Simulation summary

According to BEEF-vdW on rev-vdW-DF2 geometries, an ordered monolayer of the thiol C11H22S (R-SH → RS* + H*, R = undec-10-enyl, H* on a surface anion) on unpassivated (10-10) face of wurtzite ZnO (2.98 molecules per nm², 1 per cell) (remark: this kind of calculation missed its lab check; such changes were mostly too negative) has a change in work function on coating (the step in the vacuum level, with no band bending) of -0.95 eV. At the r²SCAN+rVV10 on rev-vdW-DF2 geometries level, an ordered monolayer of the phosphonic acid C11H25O3P (R-PO(OH)2 → RPO3H* + ½ H2, R = undecyl) on bare Ta(110) (4.35 molecules per nm², 1 per cell) (remark: this kind of calculation missed its lab check; such changes were mostly too negative) shows a change in work function on coating of -2.69 eV. According to optB88-vdW on rev-vdW-DF2 geometries, an ordered monolayer of the alcohol C8H18O (R-OH → RO* + ½ H2, R = octyl) on bare Rh(111) (4.6 molecules per nm², 2 per cell) (remark: this kind of calculation missed its lab check; such changes were mostly too negative; noisy by about 0.05 eV) has a change in work function on coating of -1.52 eV. According to r²SCAN+rVV10 on rev-vdW-DF2 geometries, an ordered monolayer of the sulfonic acid C6H6O3S (R-SO3H → RSO3* + H*, R = phenyl, H* on a surface anion) on bare rutile TiO2(110) (5.23 molecules per nm², 2 per cell) (remark: this kind of calculation missed its lab check; sensitive to the slab's thickness; such changes were mostly too negative; not every molecule is bonded to the surface; protons moved, so the layer isn't quite the equation's product) has a change in work function on coating (the step in the vacuum level, with no band bending) of -0.45 eV. At the r²SCAN+rVV10 on rev-vdW-DF2 geometries level, an ordered monolayer of the carboxylic acid C7HF5O2 (R-COOH → RCOO* + H*, R = pentafluorophenyl, H* on a surface anion) on clean monoclinic WO3(001) (3.69 molecules per nm², 2 per cell) (remark: this kind of calculation missed its lab check; such changes were mostly too negative; protons moved, so the layer isn't quite the equation's product) shows a change in work function on coating (the step in the vacuum level, with no band bending) of -1.05 eV. At the BEEF-vdW on rev-vdW-DF2 geometries level, an ordered monolayer of the thiol C12H23F3S (R-SH → RS* + ½ H2, R = 12,12,12-trifluorododecyl) on pristine (111) facet of Al (3.63 molecules per nm², 1 per cell) (remark: this kind of calculation missed its lab check; such changes were mostly too negative; a thicker slab binds a little more weakly) shows a change in work function on coating of 0.29 eV. At the rev-vdW-DF2 level, an ordered monolayer of the phosphonic acid C12H27O3P (R-PO(OH)2 → RPO3H* + H*, R = dodecyl, H* on a surface anion) on bare tetragonal SrTiO3(001), SrO-ended (2.2 molecules per nm², 2 per cell) (remark: this kind of calculation missed its lab check; such changes were mostly too negative; protons moved, so the layer isn't quite the equation's product; includes a rearrangement of the surface) shows a change in work function on coating (the step in the vacuum level, with no band bending) of 1.89 eV. According to r²SCAN+rVV10 on rev-vdW-DF2 geometries, an ordered monolayer of the carboxylic acid C13H23F3O2 (R-COOH → RCOO* + H*, R = 12,12,12-trifluorododecyl, H* on a surface anion) on clean (10-10) facet of AlN (2.59 molecules per nm², 2 per cell) (remark: this kind of calculation missed its lab check; such changes were mostly too negative) has a change in work function on coating (the step in the vacuum level, with no band bending) of -1.06 eV. According to rev-vdW-DF2, an ordered monolayer of the amine C12H27N (R-NH2 → RNH2*, R = dodecyl) on pristine (110) facet of Nb (5.21 molecules per nm², 2 per cell) (remark: this kind of calculation missed its lab check; such changes were mostly too negative) has a change in work function on coating of -2.79 eV. According to BEEF-vdW on rev-vdW-DF2 geometries, an ordered monolayer of the phosphonic acid C11H25O4P (R-PO(OH)2 → RPO3H* + H*, R = 11-hydroxyundecyl, H* on a surface anion) on bare GaN(10-10) (4.06 molecules per nm², 2 per cell) (remark: this kind of calculation missed its lab check; such changes were mostly too negative; protons moved, so the layer isn't quite the equation's product) has a change in work function on coating (the step in the vacuum level, with no band bending) of 1.59 eV. At the BEEF-vdW on rev-vdW-DF2 geometries level, an ordered monolayer of the thiol C6H6S (R-SH → RS* + H*, R = phenyl, H* on a surface anion) on bare rutile GeO2(110) (4.2 molecules per nm², 3 per cell) (remark: this kind of calculation missed its lab check; sensitive to the slab's thickness; such changes were mostly too negative; not every molecule is bonded to the surface; protons moved, so the layer isn't quite the equation's product) shows a change in work function on coating (the step in the vacuum level, with no band bending) of -1.45 eV. According to BEEF-vdW on rev-vdW-DF2 geometries, an ordered monolayer of the alkene C13H24 (Si-H* + R-CH=CH2 → Si-CH2CH2R*, R = undec-10-enyl) on Si(111), with one H on each top Si atom (3.13 molecules per nm², 2 per cell) (remark: this kind of calculation missed its lab check; such changes were mostly too negative) has a change in work function on coating (the step in the vacuum level, with no band bending) of -0.49 eV. According to optB88-vdW on rev-vdW-DF2 geometries, an ordered monolayer of the phosphonic acid C8H19O3P (R-PO(OH)2 → RPO3H* + ½ H2, R = octyl) on bare Pd(111) (5.09 molecules per nm², 1 per cell) (remark: this kind of calculation missed its lab check; r2SCAN+rVV10's magnetism here may be an artefact; such changes were mostly too negative; noisy by about 0.05 eV) has a change in work function on coating of -1.62 eV. According to BEEF-vdW on rev-vdW-DF2 geometries, an ordered monolayer of the amine C10H6F17N (R-NH2 → RNH2*, R = 1H,1H,2H,2H-perfluorodecyl) on pristine (0001) facet of Ru (2.65 molecules per nm², 1 per cell) (remark: this kind of calculation missed its lab check; such changes were mostly too negative) has a change in work function on coating of -1.19 eV. At the r²SCAN+rVV10 on rev-vdW-DF2 geometries level, an ordered monolayer of the carboxylic acid C3H6O2 (R-COOH → RCOO* + ½ H2, R = ethyl) on pristine (111) facet of Au (3.92 molecules per nm², 2 per cell) (remark: this kind of calculation missed its lab check; such changes were mostly too negative; without the herringbone reconstruction) shows a change in work function on coating of -0.76 eV. According to optB88-vdW on rev-vdW-DF2 geometries, an ordered monolayer of the carboxylic acid C11H5F17O2 (R-COOH → RCOO* + ½ H2, R = 1H,1H,2H,2H-perfluorodecyl) on bare CoSi2(111), ending in a Si-Co-Si trilayer (2.73 molecules per nm², 1 per cell) (remark: this kind of calculation missed its lab check; such changes were mostly too negative; noisy by about 0.05 eV) has a change in work function on coating of -1.28 eV. According to BEEF-vdW on rev-vdW-DF2 geometries, an ordered monolayer of the sulfonic acid C10H5F17O3S (R-SO3H → RSO3* + H*, R = 1H,1H,2H,2H-perfluorodecyl, H* on a surface anion) on clean (1-102) facet of α-phase Al2O3 (2.05 molecules per nm², 1 per cell) (remark: this kind of calculation missed its lab check; such changes were mostly too negative) has a change in work function on coating (the step in the vacuum level, with no band bending) of 0.12 eV. According to BEEF-vdW on rev-vdW-DF2 geometries, an ordered monolayer of the carboxylic acid C13H23F3O2 (R-COOH → RCOO* + ½ H2, R = 12,12,12-trifluorododecyl) on bare Cu(100) (3.16 molecules per nm², 1 per cell) (remark: this kind of calculation missed its lab check; such changes were mostly too negative) has a change in work function on coating of -0.03 eV. At the rev-vdW-DF2 level, an ordered monolayer of the phosphonic acid C11H25O4P (R-PO(OH)2 → RPO3H* + ½ H2, R = 11-hydroxyundecyl) on bare Ir(111) (4.49 molecules per nm², 2 per cell) (remark: this kind of calculation missed its lab check; such changes were mostly too negative) shows a change in work function on coating of -3.05 eV. At the optB88-vdW on rev-vdW-DF2 geometries level, an ordered monolayer of the silanetriol C11H24O3Si (O-H* + R-Si(OH)3 → O-Si(OH)2R* + H2O, R = undec-10-enyl) on 4H-SiC(0001):OH, with a 1:1 ratio of OH to top-layer Si atoms (3.49 molecules per nm², 2 per cell) (remark: this kind of calculation missed its lab check; on the hexagonally stacked one of this polytype's two terraces; such changes were mostly too negative; the silanes aren't cross-linked; the uncoated slab has two close forms, which differ in work function) shows a change in work function on coating (the step in the vacuum level, with no band bending) of 1.03 eV. At the BEEF-vdW on rev-vdW-DF2 geometries level, an ordered monolayer of the carboxylic acid C5H10O2 (R-COOH → RCOO* + ½ H2, R = butyl) on pristine (0001) facet of Ti (4.49 molecules per nm², 1 per cell) (remark: this kind of calculation missed its lab check; r2SCAN+rVV10's magnetism here may be an artefact; such changes were mostly too negative; a carboxylate has bent over, and binds through its carbon too; without spin, though the layer may be magnetic) shows a change in work function on coating of -1.29 eV. According to BEEF-vdW on rev-vdW-DF2 geometries, an ordered monolayer of C6H6O (R-OH → RO* + H*, R = phenyl, H* on a surface anion) on bare rutile SnO2(110) (3.11 molecules per nm², 2 per cell) (remark: this kind of calculation missed its lab check; sensitive to the slab's thickness; such changes were mostly too negative) has a change in work function on coating (the step in the vacuum level, with no band bending) of -1.18 eV. According to rev-vdW-DF2, an ordered monolayer of the carboxylic acid C12H24O3 (R-COOH → RCOO* + ½ H2, R = 11-hydroxyundecyl) on clean (110) facet of RuAl (3.99 molecules per nm², 1 per cell) (remark: this kind of calculation missed its lab check; r2SCAN+rVV10's magnetism here may be an artefact; such changes were mostly too negative) has a change in work function on coating of -1.09 eV. According to r²SCAN+rVV10 on rev-vdW-DF2 geometries, an ordered monolayer of the thiol C7H8S (R-SH → RS* + ½ H2, R = benzyl) on pristine (111) facet of Pt (3.75 molecules per nm², 1 per cell) (remark: this kind of calculation missed its lab check; such changes were mostly too negative) has a change in work function on coating of -2.03 eV. According to rev-vdW-DF2, an ordered monolayer of the sulfonic acid C6H6O3S (R-SO3H → RSO3* + ½ H2, R = phenyl) on clean (100) facet of TiN (3.74 molecules per nm², 1 per cell) (remark: this kind of calculation missed its lab check; such changes were mostly too negative) has a change in work function on coating of 0.45 eV. According to r²SCAN+rVV10 on rev-vdW-DF2 geometries, an ordered monolayer of the amine C12H27N (R-NH2 → RNH2*, R = dodecyl) on bare Ni(111) (3.85 molecules per nm², 1 per cell) (remark: this kind of calculation missed its lab check; such changes were mostly too negative) has a change in work function on coating of -2.63 eV. According to optB88-vdW on rev-vdW-DF2 geometries, an ordered monolayer of the thiol C4H10S (R-SH → RS* + H*, R = butyl, H* on a surface anion) on clean h-La2O3(0001) surface (3.74 molecules per nm², 2 per cell) (remark: this kind of calculation missed its lab check; such changes were mostly too negative; includes a rearrangement of the surface) has a change in work function on coating (the step in the vacuum level, with no band bending) of -0.42 eV. At the rev-vdW-DF2 level, an ordered monolayer of the sulfonic acid C12H26O3S (R-SO3H → RSO3* + ½ H2, R = dodecyl) on pristine (111) facet of Ag (3.47 molecules per nm², 1 per cell) (remark: this kind of calculation missed its lab check; such changes were mostly too negative) shows a change in work function on coating of 0.75 eV. At the optB88-vdW on rev-vdW-DF2 geometries level, an ordered monolayer of the phosphonic acid C18H39O3P (R-PO(OH)2 → RPO3H* + ½ H2, R = octadecyl) on uncoated θ-TaN(0001) whose outermost layer is Ta (3.36 molecules per nm², 1 per cell) (remark: this kind of calculation missed its lab check; such changes were mostly too negative; noisy by about 0.05 eV; a packing that reacted further is lower, so the layer may not last) shows a change in work function on coating of -3.01 eV. At the BEEF-vdW on rev-vdW-DF2 geometries level, an ordered monolayer of the thiol C8H18S (R-SH → RS* + ½ H2, R = octyl) on bare WC(0001), ending in W (4.55 molecules per nm², 1 per cell) (remark: this kind of calculation missed its lab check; such changes were mostly too negative) shows a change in work function on coating of -2.21 eV. At the rev-vdW-DF2 level, an ordered monolayer of the phosphonic acid C18H39O3P (R-PO(OH)2 → RPO3H* + H*, R = octadecyl, H* on a surface anion) on bare β-Ga2O3(010) (2.91 molecules per nm², 2 per cell) (remark: this kind of calculation missed its lab check; such changes were mostly too negative; protons moved, so the layer isn't quite the equation's product; includes a rearrangement of the surface) shows a change in work function on coating (the step in the vacuum level, with no band bending) of -1.07 eV. At the rev-vdW-DF2 level, an ordered monolayer of the alkyne C8H6 (R-C≡CH → RCC* + ½ H2, R = phenyl) on bare NiAl(110) (4.33 molecules per nm², 2 per cell) (remark: this kind of calculation missed its lab check; such changes were mostly too negative) shows a change in work function on coating of -1.60 eV.